Task: estimate the HSE06 ΔSCF on r2SCAN geometries result for a Zn atom (neighbours O at 1.97, 1.99, 2.27 and 2.29 Å; H at 1.64 Å; nearest metal Ga at 2.87 Å; 1.64 Å from the defect) at interstitial H (charge -1; as H on metal; nearest metals Zn at 1.6 Å, Zn at 1.7 Å, In at 2.9 Å, In at 2.9 Å and Zn at 3.0 Å) in non-crystalline In–Ga–Zn oxide with [In]:[Ga]:[Zn] = 1:1:4 (remark: not checked against measurements; a learned potential made the glass; usually not the lowest form at this charge; without the cell's charged background, about 0.2 eV higher per unit of positive charge).
Answer: Zn 2p chemical shift in binding energy, referenced to the average of all Zn sites in the defect-free film 0.19 eV

Q: What does HSE06 ΔSCF on r2SCAN geometries give for a Zn atom (with a share of the trapped electrons; neighbours O at 2.00, 2.01 and 2.03 Å; nearest metal Zn at 2.53 Å; 4.54 Å from the defect) at interstitial H (charge -1; as a hydroxyl; nearest metals Zn at 2.4 Å, Ga at 2.6 Å, Zn at 2.6 Å, Ga at 2.6 Å and Zn at 3.0 Å) in amorphous oxide of Ga and Zn in the atomic ratio 1:2 (remark: not checked against measurements; a learned potential made the glass; metals trap two of the electrons, and in HSE06 such forms are almost never as stable as charge +1; without the cell's charged background, about 0.2 eV higher per unit of positive charge)?
A: The Zn 2p chemical shift in binding energy, referenced to the average of all Zn sites in the defect-free film is -0.42 eV.

Q: What does HSE06 ΔSCF on r2SCAN geometries give for a Zn atom (with a share of the trapped electrons; neighbours O at 1.90 and 2.05 Å; nearest metal Zn at 2.45 Å; 1.75 Å from the defect) at an O vacancy (charge 0; the missing O was bonded to 1 In and 3 Zn; nearest metals Zn at 1.8 Å, Zn at 1.9 Å, In at 2.2 Å, Zn at 2.8 Å and Zn at 3.4 Å) in amorphous In-Zn oxide (In:Zn = 1:3) (remark: not checked against measurements; a learned potential made the glass)?
A: The Zn 2p chemical shift in binding energy, referenced to the average of all Zn sites in the defect-free film is 0.28 eV.

Task: estimate the PBEsol ΔSCF on r2SCAN geometries result for tin on the indium site adjacent to zinc on the indium site in bixbyite indium sesquioxide (charge 0, on the In site with 6 O at 2.13 to 2.23 Å and the In site with 6 O at 2.18 Å, atom: Zn with 6 O at 2.05 to 2.41 Å, part of the defect) (remark: such values missed their lab check, which had only other elements).
Answer: Zn 2p core-level binding energy shift relative to substitutional Zn on the In site in charge state -1 0.49 eV

Task: estimate the HSE06 ΔSCF result for a Zn atom (bonded to 3 O at 1.83 to 2.08 Å and 1 N at 2.02 Å; bonded to the added N; 0.2 Å into the amorphous InGaZnO4 from the interface) at N on O's site with added H (charge 0; 0.7 Å into the amorphous InGaZnO4 from the interface) in a stack of Al$_2$O$_3$ on InGaZnO$_4$ (both amorphous) (remark: atoms' shifts narrowly missed their lab check; one small model of the interface; includes a wider rearrangement of the stack).
Answer: Zn 2p CLS vs. the same atom with the defect absent 0.46 eV

Task: estimate the HSE06 ΔSCF on r2SCAN geometries result for a Zn atom (neighbours O at 1.90, 1.94, 1.98 and 2.11 Å; nearest metal Zn at 2.92 Å; 2.33 Å from the defect) at interstitial H (charge +1; as a hydroxyl; nearest metals Zn at 2.3 Å, Zn at 2.4 Å, Zn at 2.4 Å, Ga at 2.6 Å and Zn at 3.1 Å) in amorphous oxide of Ga and Zn in the atomic ratio 1:5 (remark: not checked against measurements; a learned potential made the glass; includes a lasting rearrangement of the glass; without the cell's charged background, about 0.2 eV higher per unit of positive charge).
Answer: Zn 2p chemical shift in binding energy, referenced to the average of all Zn sites in the defect-free film -0.06 eV

Q: What does LAK ΔSCF on r2SCAN geometries give for a Zn atom (neighbours O at 1.96, 2.08 and 2.12 Å; H at 1.62 Å; nearest metal Zn at 2.88 Å; 1.62 Å from the defect) at an O vacancy with one H 4.0 Å away (charge -1; as H on metal; the missing O was bonded to 1 In, 1 Ga and 1 Zn; the metals nearest to the vacant site are Ga at 1.4 Å, In at 1.7 Å, Zn at 2.2 Å, Zn at 3.3 Å and In at 3.5 Å) in amorphous InGaZnO4 (remark: not checked against measurements; a learned potential made the glass; metals trap two of the electrons, and in HSE06 such forms are almost never as stable as charge +1; without the cell's charged background, about 0.2 eV higher per unit of positive charge)?
A: The Zn 2p chemical shift in binding energy, referenced to the average of all Zn sites in the defect-free film is 0.03 eV.

Task: estimate the LAK ΔSCF on r2SCAN geometries result for a Zn atom (neighbours O at 1.91, 1.98 and 2.00 Å; H at 1.67 Å; nearest metal Zn at 2.86 Å; 1.67 Å from the defect) at an O vacancy holding one H (charge -1; as H on metal; the missing O was bonded to 1 In and 2 Zn; nearest metals Zn at 1.8 Å, In at 1.9 Å, Zn at 1.9 Å, In at 3.1 Å and Ga at 3.5 Å) in amorphous In-Ga-Zn oxide (In:Ga:Zn = 3:1:2) (remark: not checked against measurements; a learned potential made the glass; it may ionize in a larger cell; metals trap two of the electrons, and in HSE06 such forms are almost never as stable as charge +1; without the cell's charged background, about 0.2 eV higher per unit of positive charge).
Answer: Zn 2p chemical shift in binding energy, referenced to the average of all Zn sites in the defect-free film -0.03 eV

Task: estimate the HSE06 ΔSCF on r2SCAN geometries result for a Zn atom (with a share of the trapped electrons; neighbours O at 1.97, 2.07 and 2.14 Å; nearest metal In at 2.60 Å; 1.72 Å from the defect) at an O vacancy (charge 0; the missing O was bonded to 1 In and 2 Zn; nearest metals Zn at 1.7 Å, In at 1.8 Å, Zn at 2.4 Å, In at 3.5 Å and In at 3.5 Å) in amorphous In-Zn oxide (In:Zn = 2:1) (remark: not checked against measurements; a learned potential made the glass; includes a lasting rearrangement of the glass).
Answer: Zn 2p chemical shift in binding energy, referenced to the average of all Zn sites in the defect-free film 0.25 eV

Q: What does HSE06 ΔSCF on r2SCAN geometries give for a Zn atom (neighbours O at 1.88, 1.98 and 2.08 Å; H at 1.60 Å; nearest metal Zn at 2.58 Å; 1.6 Å from the defect) at interstitial H (charge -1; as H on metal; nearest metals Zn at 1.6 Å, Zn at 1.7 Å, Zn at 3.2 Å, Zn at 3.2 Å and Zn at 3.2 Å) in amorphous oxide of In and Zn in the atomic ratio 1:2 (remark: not checked against measurements; a learned potential made the glass; usually not the lowest form at this charge; without the cell's charged background, about 0.2 eV higher per unit of positive charge)?
A: The Zn 2p chemical shift in binding energy, referenced to the average of all Zn sites in the defect-free film is 0.14 eV.

Task: estimate the HSE06 ΔSCF on r2SCAN geometries result for a random atom in non-crystalline In–Ga–Zn oxide with [In]:[Ga]:[Zn] = 2:1:2 (defectless) (remark: not checked against measurements; a learned potential made the glass).
Answer: Zn 2p core-level shift (CLS) averaged over 14 sites and referenced to the mean Zn binding energy in the defect-free film 0.01 eV, lowest Zn 2p core-level shift among 14 sites, relative to the mean Zn 2p binding energy of the defect-free film -0.36 eV, Zn 2p chemical shift with respect to the average Zn 2p binding energy in the defect-free film, highest of 14 sites 0.40 eV, 1σ spread of the Zn 2p core-level binding-energy shift over 14 sites 0.21 eV, Zn 2p BE shift vs. the defect-free film's Zn mean (average of the 9 sites with 4 O as bonded neighbors) 0.05 eV and Zn 2p BE shift vs. the defect-free film's Zn mean (average of the 5 sites with 5 O as bonded neighbors) -0.06 eV

Task: estimate the r2SCAN ΔSCF result for the metal atom (of those within 4 Å) whose 1s level changes most at interstitial H (charge +1) in non-crystalline In–Ga–Zn oxide with [In]:[Ga]:[Zn] = 2:1:3 (remark: not checked against measurements; a learned potential made the glass; without the cell's charged background, about 0.2 eV higher per unit of positive charge; most sites include a lasting rearrangement of the glass).
Answer: Zn 2p BE shift vs. the defect-free film's Zn mean (average of 13 Zn sites) 0.17 eV, Zn 2p CLS (min. of 13 Zn sites, site BE minus average Zn BE in the defect-free film) -0.05 eV, Zn 2p BE shift vs. the defect-free film's Zn mean (highest of 13 sites occupied by Zn) 0.57 eV, Zn 2p BE shift vs. the defect-free film's Zn mean (average of the 9 sites with 4 O as bonded neighbors) 0.21 eV and Zn 2p BE shift vs. the defect-free film's Zn mean (average of the 4 sites with 5 O as bonded neighbors) 0.08 eV

Task: estimate the LAK ΔSCF on r2SCAN geometries result for a Zn atom (neighbours O at 1.88, 1.90, 1.94 and 2.20 Å; nearest metal Ga at 2.83 Å; 3.06 Å from the defect) at interstitial H (charge +1; as a hydroxyl; nearest metals Ga at 2.4 Å, Ga at 2.8 Å, Ga at 2.8 Å, Zn at 2.8 Å and Ga at 2.9 Å) in non-crystalline In–Ga–Zn oxide with [In]:[Ga]:[Zn] = 1:2:1 (remark: not checked against measurements; a learned potential made the glass; includes a lasting rearrangement of the glass; without the cell's charged background, about 0.2 eV higher per unit of positive charge).
Answer: Zn 2p chemical shift in binding energy, referenced to the average of all Zn sites in the defect-free film -0.41 eV

Q: What does r2SCAN ΔSCF give for a Zn atom (neighbours O at 1.94, 1.96 and 1.97 Å; H at 1.64 Å; nearest metal Zn at 2.89 Å; 1.64 Å from the defect) at an O vacancy holding one H (charge -1; as H on metal; the missing O was bonded to 2 In and 2 Zn; nearest metals In at 1.6 Å, In at 2.0 Å, Zn at 2.1 Å, Zn at 3.2 Å and Zn at 3.5 Å) in non-crystalline In–Ga–Zn oxide with [In]:[Ga]:[Zn] = 5:1:3 (remark: not checked against measurements; a learned potential made the glass; metals trap two of the electrons, and in HSE06 such forms are almost never as stable as charge +1; without the cell's charged background, about 0.2 eV higher per unit of positive charge)?
A: The Zn 2p chemical shift in binding energy, referenced to the average of all Zn sites in the defect-free film is 0.11 eV.

Q: What does HSE06 ΔSCF on r2SCAN geometries give for a Zn atom (neighbours O at 1.98, 2.02, 2.06 and 2.19 Å; H at 1.85 Å; nearest metal Ga at 2.87 Å; 1.75 Å from the defect) at an O vacancy holding two H (charge 0; as two H on metals; the missing O was bonded to 1 In, 2 Ga and 1 Zn; nearest metals Ga at 1.7 Å, Zn at 1.8 Å, In at 2.2 Å, Ga at 3.1 Å and In at 3.7 Å) in amorphous In-Ga-Zn oxide (In:Ga:Zn = 2:1:1) (remark: not checked against measurements; a learned potential made the glass)?
A: The Zn 2p chemical shift in binding energy, referenced to the average of all Zn sites in the defect-free film is 0.37 eV.

Task: estimate the LAK ΔSCF on r2SCAN geometries result for a Zn atom (neighbours O at 1.94, 2.00 and 2.01 Å; H at 1.74 Å; nearest metal Zn at 2.74 Å; 1.74 Å from the defect) at an O vacancy holding one H (charge +1; as H on metal; the missing O was bonded to 2 In and 1 Zn; nearest metals Zn at 2.0 Å, In at 2.1 Å, In at 2.5 Å, Zn at 2.8 Å and Zn at 3.2 Å) in amorphous oxide of In and Zn in the atomic ratio 1:5 (remark: not checked against measurements; a learned potential made the glass; without the cell's charged background, about 0.2 eV higher per unit of positive charge).
Answer: Zn 2p chemical shift in binding energy, referenced to the average of all Zn sites in the defect-free film 0.26 eV

Task: estimate the r2SCAN ΔSCF result for a Zn atom (neighbours O at 1.94, 1.98 and 2.08 Å; H at 1.61 Å; nearest metal Ga at 2.87 Å; 1.61 Å from the defect) at an O vacancy with one H 2.7 Å away (charge -1; as H on metal; the missing O was bonded to 2 In and 1 Ga; the metals nearest to the vacant site are In at 1.5 Å, Ga at 1.7 Å, In at 2.9 Å, Zn at 3.2 Å and In at 3.3 Å) in non-crystalline In–Ga–Zn oxide with [In]:[Ga]:[Zn] = 3:1:1 (remark: not checked against measurements; a learned potential made the glass; metals trap two of the electrons, and in HSE06 such forms are almost never as stable as charge +1; includes a lasting rearrangement of the glass; without the cell's charged background, about 0.2 eV higher per unit of positive charge).
Answer: Zn 2p chemical shift in binding energy, referenced to the average of all Zn sites in the defect-free film -0.18 eV

Task: estimate the HSE06 ΔSCF on r2SCAN geometries result for a Zn atom (neighbours O at 1.93, 1.93 and 1.95 Å; H at 1.68 Å; nearest metal In at 3.15 Å; 1.68 Å from the defect) at interstitial H (charge -1; as H on metal; nearest metals Zn at 1.7 Å, In at 1.9 Å, Zn at 2.2 Å, Zn at 3.3 Å and In at 3.5 Å) in non-crystalline In–Ga–Zn oxide with [In]:[Ga]:[Zn] = 5:1:6 (remark: not checked against measurements; a learned potential made the glass; usually not the lowest form at this charge; without the cell's charged background, about 0.2 eV higher per unit of positive charge).
Answer: Zn 2p chemical shift in binding energy, referenced to the average of all Zn sites in the defect-free film -0.20 eV

Task: estimate the r2SCAN ΔSCF result for a Zn atom (neighbours O at 2.06, 2.07, 2.09 and 2.29 Å; H at 1.74 Å; nearest metal Zn at 2.78 Å; 1.74 Å from the defect) at an O vacancy with one H 2.3 Å away (charge -1; as H on metal; the missing O was bonded to 1 In and 3 Zn; the metals nearest to the vacant site are In at 1.9 Å, Zn at 2.0 Å, Zn at 2.2 Å, Zn at 2.2 Å and In at 3.0 Å) in amorphous oxide of In and Zn in the atomic ratio 1:1 (remark: not checked against measurements; a learned potential made the glass; it may ionize in a larger cell; metals trap two of the electrons, and in HSE06 such forms are almost never as stable as charge +1; without the cell's charged background, about 0.2 eV higher per unit of positive charge).
Answer: Zn 2p chemical shift in binding energy, referenced to the average of all Zn sites in the defect-free film 0.06 eV

Q: What does PBEsol ΔSCF on r2SCAN geometries give for sodium on the zinc site in cubic zinc(II) sulfide (charge -1, atom: Zn with 4 S at 2.28 to 2.35 Å, 3.8 Å from the defect) (remark: such values missed their lab check, which had only other elements)?
A: The ΔBE(Zn 2p) vs. defect-free bulk is -0.43 eV.

Q: What does PBEsol ΔSCF on HSE06 geometries give for a Zn atom (bonded to 3 O at 1.97 to 2.08 Å and 1 Zn at 2.51 Å; 1.7 Å from the defect's centre; 2.2 Å into the amorphous InGaZn4O7 from the interface) at an O vacancy (charge 0; 1.4 Å into the amorphous InGaZn4O7 from the interface) in a stack of Al$_2$O$_3$ on InGaZn$_4$O$_7$ (both amorphous) (remark: atoms' shifts narrowly missed their lab check; one small model of the interface)?
A: The Zn 2p core-level shift with respect to the mean binding energy in the interior of a-InGaZn$_4$O$_7$ without the defect is 0.05 eV, the initial-state contribution to the Zn 2p core-level shift relative to the mean line position inside defect-free amorphous InGaZn$_4$O$_7$ is 0.71 eV and the final-state relaxation component of the zinc 2p photoemission shift from the average line inside the amorphous InGaZn$_4$O$_7$ before the defect is introduced is -0.66 eV.

Q: What does PBEsol ΔSCF on r2SCAN geometries give for sulfur on the arsenic site adjacent to zinc on the gallium site in gallium(III) arsenide (charge 0, atom: Zn with 3 As at 2.43 Å and 1 S at 2.50 Å, part of the defect) (remark: such values missed their lab check, which had only other elements; one k-point can split like atoms by about 0.3 eV)?
A: The Zn 2p core-level binding energy shift relative to substitutional Zn on the Ga site in charge state -1 is 0.48 eV.

Q: What does LAK ΔSCF on r2SCAN geometries give for a Zn atom (with a share of the trapped electrons; neighbours O at 1.97, 1.99 and 2.21 Å; nearest metal Ga at 2.34 Å; 2.04 Å from the defect) at an O vacancy (charge 0; the missing O was bonded to 1 In, 1 Ga and 2 Zn; nearest metals Ga at 1.7 Å, Zn at 2.0 Å, In at 2.4 Å, Zn at 2.5 Å and Ga at 3.2 Å) in non-crystalline In–Ga–Zn oxide with [In]:[Ga]:[Zn] = 3:2:1 (remark: not checked against measurements; a learned potential made the glass)?
A: The Zn 2p chemical shift in binding energy, referenced to the average of all Zn sites in the defect-free film is -0.05 eV.

Task: estimate the r2SCAN ΔSCF result for a Zn atom (neighbours O at 1.93, 1.94 and 2.13 Å; H at 1.68 Å; nearest metal Ga at 2.98 Å; 1.68 Å from the defect) at an O vacancy holding one H (charge +1; as H on metal; the missing O was bonded to 2 In, 1 Ga and 1 Zn; nearest metals In at 2.0 Å, Zn at 2.1 Å, In at 2.4 Å, Ga at 3.0 Å and Ga at 3.3 Å) in non-crystalline In–Ga–Zn oxide with [In]:[Ga]:[Zn] = 1:3:2 (remark: not checked against measurements; a learned potential made the glass; without the cell's charged background, about 0.2 eV higher per unit of positive charge).
Answer: Zn 2p chemical shift in binding energy, referenced to the average of all Zn sites in the defect-free film 0.37 eV

Task: estimate the HSE06 ΔSCF on r2SCAN geometries result for a Zn atom (neighbours O at 1.85, 1.93 and 2.28 Å; H at 1.64 Å; nearest metal Zn at 2.63 Å; 1.64 Å from the defect) at an O vacancy holding one H (charge -1; as H on metal; the missing O was bonded to 1 In, 1 Ga and 2 Zn; nearest metals Zn at 1.8 Å, Zn at 1.9 Å, Ga at 2.1 Å, In at 2.4 Å and In at 3.4 Å) in non-crystalline In–Ga–Zn oxide with [In]:[Ga]:[Zn] = 2:3:1 (remark: not checked against measurements; a learned potential made the glass; metals trap two of the electrons, and in HSE06 such forms are almost never as stable as charge +1; without the cell's charged background, about 0.2 eV higher per unit of positive charge).
Answer: Zn 2p chemical shift in binding energy, referenced to the average of all Zn sites in the defect-free film 0.27 eV

Task: estimate the HSE06 ΔSCF on r2SCAN geometries result for a Zn atom (neighbours O at 1.90, 2.17 and 2.17 Å; H at 1.57 Å; nearest metal Zn at 2.82 Å; 1.57 Å from the defect) at interstitial H (charge -1; as H on metal; nearest metals Zn at 1.6 Å, Zn at 1.8 Å, Ga at 2.5 Å, Zn at 3.1 Å and In at 3.2 Å) in non-crystalline In–Ga–Zn oxide with [In]:[Ga]:[Zn] = 1:3:6 (remark: not checked against measurements; a learned potential made the glass; usually not the lowest form at this charge; without the cell's charged background, about 0.2 eV higher per unit of positive charge).
Answer: Zn 2p chemical shift in binding energy, referenced to the average of all Zn sites in the defect-free film 0.23 eV

Q: What does HSE06 ΔSCF on r2SCAN geometries give for gallium on the aluminum site adjacent to zinc on the aluminum site in alpha-aluminium oxide (R$\bar{3}$c) (charge -1, atom: Zn with 6 O at 1.94 to 2.19 Å, part of the defect) (remark: such values missed their lab check, which had only other elements)?
A: The Zn 2p core-level binding energy shift relative to substitutional Zn on the Al site in charge state -1 is 0.01 eV.

Task: estimate the LAK ΔSCF on r2SCAN geometries result for a Zn atom (with a share of the trapped electrons; neighbours O at 1.95, 1.98 and 2.02 Å; nearest metal In at 2.63 Å; 2.2 Å from the defect) at an O vacancy holding one H (charge -1; as H on metal; the missing O was bonded to 1 In, 1 Ga and 1 Zn; nearest metals Ga at 1.7 Å, In at 2.0 Å, Zn at 2.2 Å, Ga at 3.2 Å and Ga at 3.7 Å) in non-crystalline In–Ga–Zn oxide with [In]:[Ga]:[Zn] = 1:4:1 (remark: not checked against measurements; a learned potential made the glass; metals trap two of the electrons, and in HSE06 such forms are almost never as stable as charge +1; without the cell's charged background, about 0.2 eV higher per unit of positive charge).
Answer: Zn 2p chemical shift in binding energy, referenced to the average of all Zn sites in the defect-free film -0.05 eV

Q: What does HSE06 ΔSCF on r2SCAN geometries give for the nearest metal to an H on metal at an O vacancy holding one H (charge -1; with two electrons trapped on metals) in amorphous Ga-Zn oxide (Ga:Zn = 5:1) (remark: not checked against measurements; a learned potential made the glass; without the cell's charged background, about 0.2 eV higher per unit of positive charge)?
A: The Zn 2p BE shift vs. the defect-free film's Zn mean (average of 4 Zn sites) is 0.08 eV, the Zn 2p CLS (min. of 4 Zn sites, site BE minus average Zn BE in the defect-free film) is -0.22 eV and the Zn 2p BE shift vs. the defect-free film's Zn mean (highest of 4 sites occupied by Zn) is 0.18 eV.

Task: estimate the HSE06 ΔSCF on r2SCAN geometries result for a Zn atom (neighbours O at 1.93, 2.01, 2.04, 2.16 and 2.26 Å; nearest metal Zn at 2.84 Å; 2.36 Å from the defect) at interstitial H (charge +1; as a hydroxyl; nearest metals Zn at 2.4 Å, In at 2.6 Å, Zn at 2.7 Å, In at 2.7 Å and In at 2.8 Å) in amorphous oxide of In and Zn in the atomic ratio 5:1 (remark: not checked against measurements; a learned potential made the glass; without the cell's charged background, about 0.2 eV higher per unit of positive charge).
Answer: Zn 2p chemical shift in binding energy, referenced to the average of all Zn sites in the defect-free film 0.36 eV

Q: What does r2SCAN ΔSCF on HSE06 geometries give for a Zn atom (bonded to 4 O at 1.91 to 2.07 Å; 2.1 Å from the defect's centre; 5.4 Å into the amorphous In3GaZn2O8 from the interface) at an O vacancy (charge 0; 4.0 Å into the amorphous In3GaZn2O8 from the interface) in a stack of amorphous HfO2 on amorphous In3GaZn2O8 (remark: atoms' shifts narrowly missed their lab check; one small model of the interface; includes a wider rearrangement of the stack; atoms move off their sites; the defect has rebonded away from its first site)?
A: The Zn 2p core-level shift with respect to the mean binding energy in the interior of a-In$_3$GaZn$_2$O$_8$ without the defect is 0.30 eV.

Task: estimate the r2SCAN ΔSCF result for a selenium–zinc divacancy in zinc(II) selenide (charge -2, atom: Zn with 4 Se at 2.38 to 2.49 Å, 3.9 Å from the defect) (remark: such values missed their lab check, which had only other elements).
Answer: ΔBE(Zn 2p) vs. defect-free bulk -0.81 eV, initial-state Zn 2p binding-energy shift with respect to the pristine crystal -0.80 eV and screening contribution to the Zn 2p binding-energy shift with respect to the pristine crystal -0.01 eV